Calculated properties

| formula | space group | system | method | remark | result |
|---|---|---|---|---|---|
| gas-phase reaction WCl5(NEtMe) → WCl5 + NEtMe | - | - | a collision-limit estimate on CCSD(T)//PBE0-D3(BJ) | not checked against measurements; spin-orbit coupling is treated only roughly | common logarithm of an upper bound on the high-pressure-limit rate constant in s⁻¹ at 200 °C -4.5; common logarithm of an upper bound on the high-pressure-limit rate constant in s⁻¹ at 300 °C -0.3; common logarithm of an upper bound on the high-pressure-limit rate constant in s⁻¹ at 400 °C 2.6 |
| I atom transfer from adsorbed SiCl2I to the Si-terminated (112) surface of tetragonal WSi2, leaving SiCl2* | - | - | harmonic transition-state theory on RPBE//rev-vdW-DF2 | the saddle has no imaginary mode on a rigid slab; the surface itself rearranges | log₁₀ of the forward rate constant kf (s⁻¹) at 200 °C 7.6; log₁₀ of the forward rate constant kf (s⁻¹) at 300 °C 8.4; log₁₀ of the forward rate constant kf (s⁻¹) at 400 °C 9.0; log10 of the site-normalized backward rate constant in s⁻¹ at unit coverages, 300 °C 5.6 |
| wurtzite InN | - | zinc incorporated on the indium sublattice (ZnIn), charge -1, no free-carrier scattering, 1e20 defects/cm³, averaged over directions | r2SCAN + T-matrix and Boltzmann transport | this method missed its lab check on dopants that give free carriers | κ_lat at 300 K with the defects modeled as pure mass disorder 85.3 W m-1 K-1 |
| free-standing (10-10)-cut membrane of corundum-structured Al2O3 (R-3c) comprising 9 cationic layers | - | indexed on a 4.8 × 4.8 × 13.0 Å cell, bare | r2SCAN+rVV10 | not checked against measurements | longitudinal surface stress along the 4.75 Å edge of the surface cell (negative if compressive) 2.99 N/m; in-plane surface stress normal to the 4.75 Å lattice vector (positive = tensile) 4.80 N/m; magnitude of the surface shear stress along the 4.75 Å cell edge 0.00 N/m |
| Ga2O3 in the amorphous state | - | Ga atom (bonded to 5 O; 3.70 Å from the defect) at an O vacancy holding one H (charge +1; as H on metal; the missing O was bonded to 3 Ga; nearest metals Ga at 1.7 Å, Ga at 2.0 Å, Ga at 2.0 Å, Ga at 2.9 Å and Ga at 3.1 Å) | LAK on r2SCAN geometries | such values missed their lab check; a learned potential made the glass; the sign means little, as η is near 1 | ⁷¹Ga C_Q -16.5 MHz |
| vacancy of B beside an adatom of H in free-standing monolayer h-BN | - | - | DFT-HSE06 | the conduction band edge is a weakly bound state; an unsure charge correction; a charge is only barely stable; such values missed their lab check | E_CBM - E(1-/2-) 0.01 eV |
| a free-standing (101) film of 4 cation layers cut from rutile (P42/mnm) GeO2 | - | bare | LDA on r2SCAN+rVV10 geometries | not checked against measurements | surface formation energy (mean of both faces) 1.94 J m-2; relative energy E_rel (bulk P42/mnm rutile = 0) 699.9 meV per cation; magnitude of the vacuum-level step across the film 0.00 eV |
| aqueous-phase Si–H scission by OH⁻ in the SiH(SiH3)2-H cluster model of Si | - | 3 further explicit waters, etchant at 1 mol/L, associative path | PBE0-D3(BJ)/SMD//B3LYP-D4 | this method missed its lab check | Gibbs free energy of association of the separated reactants into the reactant complex at 25 °C 31.0 kJ/mol; first transition-state free energy referenced to the reactants at infinite separation (silicon–oxygen bond formation, 25 °C) 49.6 kJ/mol; relative Gibbs energy of intermediate 1 (adduct, 25 °C, separated reactants = 0) 38.6 kJ/mol; ΔG‡(TS2) with respect to the separated reactants for Si–H bond scission at 25 °C 66.0 kJ/mol; Gibbs energy of the 2nd intermediate with respect to the infinitely separated reactants at 25 °C (bond ruptured, new group attached to the centre) 55.4 kJ/mol; ΔG of the product complex vs. separated reactants (25 °C) -50.2 kJ/mol |
| amorphous InGaZnO4 (cooled at 270 K/ps) | - | O atom (bonded to 1 In, 2 Ga and 1 Zn; 3.73 Å from the defect) at interstitial H (charge -1; as H on metal; nearest metals In at 1.8 Å, In at 2.8 Å, Zn at 3.1 Å, Ga at 3.1 Å and Zn at 3.3 Å) | HSE06 on r2SCAN geometries | such values missed their lab check; a learned potential made the glass; usually not the lowest form at this charge | ¹⁷O QCC (C_Q) 3.45 MHz |
| tetragonal (P42/nmc) Hf0.5Zr0.5O2 with Sc on 6.25% of the cation sites and compensating vacancies on 1.56% of the O sites | - | clamped to the polar phase's (111) plane at -2% biaxial strain, in its own lowest orientation, one quasi-random Hf15Zr15Sc2O63 cell | DFT-r2SCAN | not checked against measurements; the tetragonal cell is distorted, and is tetragonal only on average | shortest pseudocubic lattice parameter 5.094 Å; intermediate pseudocubic lattice parameter 5.098 Å; longest pseudocubic axis 5.241 Å |
| gas-phase reaction SbBr3 + NH3 → SbBr2(NH2) + HBr | - | - | PBE0-D3(BJ) | not checked against measurements | reaction enthalpy at 298 K 82.7 kJ/mol; reaction entropy change at 298 K, 1 bar 15 J/(mol K) |
| polar orthorhombic (Pca21) Hf0.5Zr0.5O2 with Y on 6.25% of the cation sites and compensating vacancies on 1.56% of the O sites | - | (001) film at +2% biaxial strain, one quasi-random Hf15Zr15Y2O63 cell | DFT-r2SCAN | not checked against measurements | a 5.384 Å; cell parameter b 5.168 Å; unit-cell parameter c 5.050 Å |
| cerium-doped ZrO2 in the polar Pca2_1 phase, Ce on 6.25% of cation sites | - | (111) film at -1% biaxial strain, one quasi-random Zr30Ce2O64 cell, single domain, axis 1 the long one and 3 along the polarization as counted from fluorite | DFT-PBEsol | not checked against measurements | piezoelectric constant e33 -1.82 C/m²; piezoelectric constant e31 -1.28 C/m²; piezoelectric constant e32 -1.81 C/m²; piezoelectric constant e15 -0.16 C/m²; piezoelectric constant e24 0.80 C/m² |
| NiAl | Pm-3m, #221 | in tension along [111], other stresses relaxed | DFT-r2SCAN | not checked against measurements; approximate; only a few wavevectors were tested | ideal strength (true stress, limited by phonon instability) 22.9 GPa; relative elongation ΔL/L0 at the first loss of stability 12.6 % |
| gas-phase reaction GaH2(OtBu) → GaH + tBuOH | - | - | ωB97M-V//PBE0-D3(BJ) | not checked against measurements | ΔH^‡(298 K), single step 231.7 kJ/mol; ΔG‡ (298 K, 1 bar), one step 229 kJ/mol; ΔG‡ (500 K, 1 bar), one step 227 kJ/mol; ΔG‡ (700 K, 1 bar), one step 227 kJ/mol |
| Cr-substituted wurtzite AlN (16.7% cation-site substitution) | - | stress-free, one quasi-random Al40Cr8N48 cell, uniform polarization reversal through the layered hexagonal structure | HSE06 on r2SCAN+rVV10 geometries | an electronic state is unsure | calculated band gap Eg (at the transition state) 2.08 eV |
| surface decomposition of SiBr3Cl* to SiBr2Cl* + Br* on the Si termination of TiSi2(111) in the C54 phase | - | - | r2SCAN+rVV10//rev-vdW-DF2 | the same calculation in rev-vdW-DF2 missed its lab check | activation barrier relative to the adsorbed reactant 0.50 eV; TS energy vs. gas-phase reactant 0.02 eV |
| monoclinic HfO2 | P21/c, #14 | nitrogen incorporated on the oxygen sublattice (NO), on the O site with 3 Hf neighbours at a mean 2.08 Å, net spin 1 μB at charge +4 and 0 μB at charge +3, in a metastable form at charge +3 | DFT-r2SCAN | it has rearranged away from the named sites; one charge is never the lowest (negative U) | configuration-coordinate difference ΔQ between the q = +4 and q = +3 equilibrium geometries 3.39 amu^½ Å; maximum displacement of any atom between the q = +4 and q = +3 geometries 0.32 Å |
| CaF2 bulk phase | Fm-3m | etch reaction CaF2(s) + Hhfac(g) → CaF(hfac)(g) + HF(g) | r2SCAN+rVV10 | - | energy of the overall reaction per atom removed 3.77 eV |
| gas-phase ligand exchange Ni(CH2CHCH2)Cp + SiH3N(CH3)2 → Ni(N(CH3)2)Cp + SiH3CH2CHCH2 | - | - | ωB97M-V//ωB97X-D3(BJ) | not checked against measurements; spin-contaminated; part of the path wasn't followed, so the barrier may be higher | singlet TS enthalpy at 298 K with respect to the isolated reactants 126.7 kJ/mol |
| TiN | Fm-3m, #225 | B trapped at a vacancy of Ti | r2SCAN+rVV10 on rescaled r2SCAN geometries | not checked against measurements | log10 of the vacancy concentration per host atom required to trap 50% of the B at 100 °C -55.1; log10 of the vacancy concentration per host atom required to trap 50% of the B at 400 °C -30.6; log10 of the vacancy concentration per host atom required to trap 50% of the B at 800 °C -19.3 |
| ZB InP | - | phosphorus vacancy defect (VP), net spin 1 μB at charge +2 and 0 μB at charge +1 | DFT-r2SCAN | one charge is never the lowest (negative U); one charge would lose its carrier to a band; such values missed their lab check | reorganization energy in charge state +1, from the optimized geometry of charge state +2 0.61 eV |
| oxygen vacancy in amorphous In–Ga–O (In:Ga = 2:1) | - | 180-atom sample no. 7, Fermi level at the conduction band minimum, against ½O2 | DD-PBE0 | a learned potential made the glass; not checked against measurements; corrected for the glass's own relaxation | E_f + Em (lowest formation energy, long-range migration barrier), q = +2 3.44 eV |
| LuCuSn | P63mc, #186 | r2SCAN structure | HSE06 + Boltzmann transport with a constant mean free path | the same calculation in r2SCAN missed its lab check; the mean Hall coefficient's sign depends on the scattering that is assumed; so anisotropic that a polycrystal's value can lie far from the mean | ordinary Hall effect (OHE) coefficient in a weak a-axis magnetic field at 295 K (negative for electrons) -17.8 ×10⁻¹⁰ m³/C; ordinary weak-field Hall coefficient at 295 K with the field along the c axis (negative for electron-like carriers) -1.14 ×10⁻¹⁰ m³/C; direction-averaged initial slope dρ_H/dB of the ordinary Hall resistivity at 295 K (negative if electron-like) -12.2 ×10⁻¹⁰ m³/C |
| 1L MoS2 covered by amorphous SiO2 | - | O atom (bonded to 2 Si at 1.62 to 1.63 Å with an angle of 132°; 7.5 Å into the amorphous SiO2 from the interface) in a stack | HSE06 on HSE06+D3(BJ) geometries | one small model of the interface | ground-state IAO charge of O -0.93 e |
| amorphous In-Ga-Zn oxide (In:Ga:Zn = 1:1:4) | - | O atom (bonded to 1 In, 1 Ga and 2 Zn; 3.09 Å from the defect) at an O vacancy (charge 0; the missing O was bonded to 1 In and 3 Zn; nearest metals Zn at 1.5 Å, Zn at 1.7 Å, In at 1.9 Å, Zn at 2.5 Å and Zn at 3.6 Å) | DFT-r2SCAN | such values missed their lab check; a learned potential made the glass | ¹⁷O QCC (C_Q) 2.69 MHz; quadrupole asymmetry parameter η 0.40 |
| scandium-doped zinc blende AlN, 66.7 at.% on the cation sublattice | - | stress-free, one quasi-random Sc32Al16N48 cell | r2SCAN+rVV10 | - | mean qB(Al) 2.47 e; mean qB(Sc) 1.86 e; mean qB(N) -2.07 e |
| gaseous RuCpEt(CO)2 | - | name: dicarbonyl(cyclopentadienyl)(ethyl)ruthenium | r2SCAN-D4//ωB97X-D3(BJ) | not checked against measurements | vertical ionization energy 7.96 eV; adiabatic IP 7.68 eV; EA_adiab 0.39 eV; vertical detachment energy (VDE) of the anion 1.13 eV |
| reaction Ni(iPr-amd)2* → Ni(iPr-amd)* + iPr-amd* on Ni-terminated δ-Ni2Si(100) (axes b < a < c) | - | iPr-amd: N,N'-diisopropylacetamidinate | harmonic transition-state theory on r2SCAN+rVV10//rev-vdW-DF2 | the same calculation in rev-vdW-DF2 missed its lab check on barriers; DFT didn't follow the whole path | log₁₀ of the forward rate constant kf (s⁻¹) at 200 °C 5.0; log₁₀ of the forward rate constant kf (s⁻¹) at 300 °C 6.5; log₁₀ of the forward rate constant kf (s⁻¹) at 400 °C 7.6; log10 of the site-normalized backward rate constant in s⁻¹ at unit coverages, 300 °C -9.9; reactive sticking coefficient at 300 °C (log10) 0.0 |
| niobium–antimony neutral-atom pair in isolation | - | lowest electronic state found, relative to the separate atoms | scalar-relativistic ωB97M-V | not checked against measurements | interaction energy at a separation of 0.8 Å 603.3 eV; interaction energy at a separation of 0.9 Å 375.4 eV; interaction energy at a separation of 1 Å 243.9 eV; interaction energy at a separation of 1.1 Å 162.6 eV; interaction energy at a separation of 1.2 Å 109.7 eV; interaction energy at a separation of 1.3 Å 74.30 eV |
| TiSi | Pnma, #62 | - | RPBE on rescaled r2SCAN geometries | not checked against measurements | area-normalised bulk conductance in the ballistic limit ([100] direction, 300 K) 0.243 ×10¹⁵ S/m² |
| alpha-quartz SiO2 | P3221, #154 | phosphorus incorporated on the oxygen sublattice (PO), charge +1, spin 1, about C1 symmetry, nucleus: O with 2 Si at 1.59 to 1.64 Å, 3.09 Å from the atom with the most spin | DD-PBE0 on HSE06 geometries | the ground state is unsure | ¹⁷O isotropic hyperfine coupling constant -10.1 MHz; axial component of the ¹⁷O hyperfine tensor, (A∥ − A_iso)/2 -3.30 MHz; quadrupolar coupling constant χ of oxygen-17 -5.35 MHz; atomic spin population (Voronoi partitioning) 0.042 electrons |